Simulation summary

In2CdSiAs4 (space group I-42m) / mBEEF (remark: doubtful: it includes the strain energy of another functional's geometry) / energy of formation: -0.3 eV/atom
TiHfTaSe6 (space group P3m1) / vdW-DF3-opt2 / energy of formation: -1.1 eV/atom